DFT results

## stannite-type Cu₂ZnSnS₄, Mn incorporated on the Cu sublattice (Mn_Cu), with 25% manganese
WC results
remark: doubtful: the moment doesn't fit the electron count, so bands are partly filled on this k-mesh
net spin moment of the cell: 4.375 μB
largest spin moment on one atom: 4.157 μB

## MgZn₅O₆ [No. 6], Cu incorporated on the Zn sublattice (Cu_Zn) (site 3 of 5), 1 of 10 replaced
r²SCAN+D3(BJ) results
net spin moment of the cell: 1 μB
largest spin moment on one atom: 0.665 μB

## SrH₄N₂ [No. 70], Rb incorporated on the Sr sublattice (Rb_Sr), 1 of 4 replaced
rVV10 results
remark: doubtful
net spin moment of the cell: 0.999 μB

## trirutile Ta₂VO₆, Se incorporated on the O sublattice (Se_O) (site 2 of 2), 1 of 24 replaced
N12 results
remark: not the ground state
net spin moment of the cell: 12 μB
largest spin moment on one atom: 2.409 μB

## InAl2NAs2 [I-4m2], neutral As vacancy, 30-atom cell
HLE16 results
net spin moment of the cell: 1 μB
largest spin moment on one atom: 0.071 μB

## orthorhombic CuGeO3 [Pmma], P substituting for Ge, 1 in 6
rVV10 results
remark: not the ground state
net spin moment of the cell: 5 μB
largest spin moment on one atom: 0.594 μB

## pseudobrookite MgTi₂O₅, Ca incorporated on the Ti sublattice (Ca_Ti), 1 of 12 replaced
r²SCAN+rVV10 results
net spin moment of the cell: 0.000 μB
largest spin moment on one atom: 0.424 μB

## NaLi₂AsO₄ [No. 31], Cl incorporated on the O sublattice (Cl_O) (site 2 of 3), 1 of 16 replaced
r2SCAN meta-GGA results
net spin moment of the cell: 1 μB
largest spin moment on one atom: 0.165 μB

## monoclinic Pb₂CoTeO₆ [No. 12], Ni incorporated on the Co sublattice (Ni_Co), 1 of 4 replaced
r²SCAN+rVV10 results
net spin moment of the cell: 11 μB
largest spin moment on one atom: 2.633 μB

## c-In₂O₃, Re incorporated on the In sublattice (Re_In) (site 1 of 2), 1 of 16 replaced
GGA-PBEsol results
remark: doubtful: the moment doesn't fit the electron count, so bands are partly filled on this k-mesh
net spin moment of the cell: 2.963 μB
largest spin moment on one atom: 2.298 μB

## Ni₂GeO₄ [No. 227], Sn incorporated on the Ni sublattice (Sn_Ni), with 25% tin
r2SCAN meta-GGA results
remark: doubtful: the moment doesn't fit the electron count, so bands are partly filled on this k-mesh
net spin moment of the cell: 4.576 μB
largest spin moment on one atom: 1.505 μB

## W3VS4Se4 [P3m1], neutral Se-on-S antisite (site 3 of 4), 36-atom cell
HSE12 results
net spin moment of the cell: 3.122 μB
largest spin moment on one atom: 1.192 μB

## zinc-blende CdS [F-43m], Si substituting for S, 1 in 16
GGA-PBEsol results
net spin moment of the cell: 2 μB
largest spin moment on one atom: 0.326 μB

## Cs₅CuBi₂ [No. 166], neutral Bi on the Cu site (Bi_Cu), periodic cell with 32 atoms
HSE06 hybrid DFT results
net spin moment of the cell: 2 μB
largest spin moment on one atom: 0.330 μB

## Rb₂MnF₅ [No. 123], Ti incorporated on the Mn sublattice (Ti_Mn), 1 of 4 replaced
r²SCAN+rVV10 results
net spin moment of the cell: 4.986 μB
largest spin moment on one atom: 4.178 μB

## MgZn₂O₃ [No. 38], Fe incorporated on the Zn sublattice (Fe_Zn) (site 3 of 4), 1 of 8 replaced
r²SCAN+rVV10 results
net spin moment of the cell: 4.062 μB
largest spin moment on one atom: 3.432 μB

## Rb₃NaW₂O₈ [No. 164], As incorporated on the O sublattice (As_O) (2-fold site), 1 of 16 replaced
GGA-PBEsol results
net spin moment of the cell: 1 μB
largest spin moment on one atom: 0.385 μB

## beta-Ga₂Se₃, Cu incorporated on the Ga sublattice (Cu_Ga) (site 2 of 2), 1 of 12 replaced
GAM results
remark: doubtful
net spin moment of the cell: 0.111 μB
largest spin moment on one atom: 0.064 μB

## MgCd5Te6 [P-4m2], P substituting for Te (site 1 of 3), 1 in 12
r2SCAN meta-GGA results
remark: doubtful
net spin moment of the cell: 0.430 μB
largest spin moment on one atom: 0.074 μB

## BaYAgS2Se [Cmcm], As substituting for Se, 1 in 6
r²SCAN+D3(BJ) results
remark: doubtful
net spin moment of the cell: 0.967 μB
largest spin moment on one atom: 0.244 μB

## 6H-Ba₄Ta₂O₉ [No. 176], Re incorporated on the Ta sublattice (Re_Ta), 1 of 4 replaced
rMS-RPBEl results
net spin moment of the cell: 2 μB
largest spin moment on one atom: 1.408 μB

## Cu₃In₂GaSe₆ [No. 5], Mn incorporated on the Cu sublattice (Mn_Cu) (site 2 of 4), 1 of 6 replaced
r2SCAN meta-GGA results
remark: doubtful: the moment doesn't fit the electron count, so bands are partly filled on this k-mesh
net spin moment of the cell: 4.631 μB
largest spin moment on one atom: 4.293 μB

## AuAgC₄N₄ [No. 13], Hg incorporated on the Ag sublattice (Hg_Ag), 1 of 4 replaced
PBEsol+D3 results
net spin moment of the cell: 1 μB
largest spin moment on one atom: 0.525 μB

## La₂Ti₂SiO₉ [No. 12], Bi incorporated on the Ti sublattice (Bi_Ti) (site 1 of 2), 1 of 4 replaced
rSCAN results
remark: doubtful
net spin moment of the cell: 0.500 μB
largest spin moment on one atom: 0.097 μB

## Al₂SnWO₈ [No. 8], neutral missing Al atom (v_Al) (site 2 of 2), periodic cell with 36 atoms
GGA-PBEsol results
remark: doubtful
net spin moment of the cell: 3 μB

## LiBaP [P-6m2], neutral Li vacancy, 54-atom cell
r2SCAN meta-GGA results
remark: doubtful: the moment doesn't fit the electron count, so bands are partly filled on this k-mesh
net spin moment of the cell: 0.750 μB
largest spin moment on one atom: 0.095 μB

## CdIn2O4 [I41/amd], Ag substituting for Cd, 1 in 4
r²SCAN+D3(BJ) results
net spin moment of the cell: 1 μB
largest spin moment on one atom: 0.361 μB

## CrAlF₆ [No. 163], neutral missing F atom (v_F), periodic cell with 48 atoms
r²SCAN+rVV10 results
net spin moment of the cell: 19 μB
largest spin moment on one atom: 3.170 μB

## BeZnS₂ [No. 122], Cu incorporated on the Zn sublattice (Cu_Zn), 1 of 8 replaced
HSE06 hybrid DFT results
remark: doubtful
net spin moment of the cell: 1 μB

## BaCaRu₂O₈ [No. 148], neutral H interstitial (Hᵢ), periodic cell with 36 atoms
r2SCAN meta-GGA results
net spin moment of the cell: 11 μB
largest spin moment on one atom: 0.941 μB

## RbNa₂H₃ [No. 71], neutral native H interstitial (Hᵢ), periodic cell with 30 atoms
vdW-DF-cx results
net spin moment of the cell: 1 μB
largest spin moment on one atom: 0.267 μB

## Sn₃Ge₂SiN₈ [No. 160], neutral missing N atom (v_N) (site 4 of 4), periodic cell with 56 atoms
DFT-LDA results
remark: doubtful: the moment doesn't fit the electron count, so bands are partly filled on this k-mesh
net spin moment of the cell: 0.750 μB
largest spin moment on one atom: 0.223 μB